Computed values

Formula & Case & Theory & Remark & Result \\
\hline
amorphous SiO2 with a surface OH density of 4.1 nm⁻² & band of the O-H stretch of hydrogen-bonded OH bonded to Si (one mode per cell) at the reacting site after the step O-H* + SiMe3Cl → O-SiMe2Cl* + CH4, 1.5 nm² supercell & PBEsol & one small patch, and a learned potential made the glass; the product may have lower forms & avg. bond length (stretching bonds) 0.989 Å \\
β-Si3N4(0001) with 6.0 NH2 and 6.0 NH per nm² & band of the symmetric N-H stretch of hydrogen-bonded NH2 bonded to Si (mixed with the N-H stretch of weakly hydrogen-bonded NH bonded to two Si; one mode per cell) at the reacting site after the step N-H* + N-Hf(NH2)3* → (N)2Hf(NH2)2* + NH3 (earlier: HfCl4 binds at N-H and loses Cl as HCl, then NH3 replaces the grafted group's Cl with NH2, releasing HCl (three times)), 1.5 nm² cell & r2SCAN+rVV10 & the product may have lower forms & avg. bond length (stretching bonds) 1.017 Å; longitudinal Cartesian force constant between the bonded atoms 39.2 eV/Å²; assigned motion's contribution to the vibrational band 70 %; hydrogen-bonding distance r(H···N) 2.13 Å \\
amorphous InGaZnO4 with 6.9 OH per nm² & band of the O-H stretch of OH bonded to Ga and Mo (one mode per cell) at the reacting site before the step O-MoO2Cl* + H2O → O-MoO2(OH)* + HCl (earlier: MoO2Cl2 binds at O-H and loses Cl as HCl), 1.2 nm² cell & rev-vdW-DF2 & one small patch, and a learned potential made the glass & avg. bond length (stretching bonds) 0.973 Å \\
(2×1)-reconstructed Si(100) surface with each dimer atom capped by a single H & band of the antisymmetric Hf-O stretch of O bonded to C and Hf (mixed with the O-C stretch of CH3 bonded to O; one mode per cell) at the reacting site after the step Si-H* + Hf(OMe)4 → Si-Hf(OMe)3* + MeOH, 1.2 nm² supercell & rev-vdW-DF2 & the product may have lower forms & avg. bond length (stretching bonds) 1.913 Å \\
hydroxylated monoclinic HfO2(-111), with 2.3 terminal OH and 2.3 bridging OH per nm² & band of the W-F stretch of F bonded to Hf and W (mixed with the Hf-F stretch of F bonded to Hf and W; skeletal bend at W bonded to five F and two O; one mode per cell) at the reacting site after the step O-H* + WF6 → O-WF5* + HF, 1.3 nm² cell & rev-vdW-DF2 & other bonds also changed, which the equation doesn't show; the product may have lower forms & avg. bond length (stretching bonds) 2.112 Å \\